{"formula": "*MoO(C2H5)Cl2 + *H → *MoOCl2 + *C2H6 on Mo(110)", "xc": "rev-vdW-DF2", "remark": "the saddle is only one stage's, and another may be higher; DFT didn't follow the whole path", "Mo–C distance in the transition state, breaking bond [angstrom]": 2.55, "C-H separation at the saddle point for the nascent bond [angstrom]": 1.45, "magnitude of the TS imaginary frequency with the slab atoms held fixed [cm-1]": 953, "Q_ads^TS (Bader, net) [e]": -1.95, "E_ZPE(TS) − E_ZPE(IS) [eV]": -0.01}